r2SCAN predicts that phosphorus incorporated on the tellurium sublattice adjacent to silver incorporated on the cadmium sublattice in zinc-blende CdTe (charge +2) has a mean Bader charge per atom for 2 Te atoms lying 4.9 Å from the defect center of -0.58 e, a mean Bader charge per atom for 2 Te atoms lying 5.0 Å from the defect center of -0.57 e, a mean Bader charge per atom for 2 Cd atoms lying 5.1 Å from the defect center of 0.60 e, a Bader partial charge q on one tellurium atom lying 5.8 Å from the defect center of -0.57 e and a Bader partial charge q on one cadmium atom lying 5.8 Å from the defect center of 0.60 e.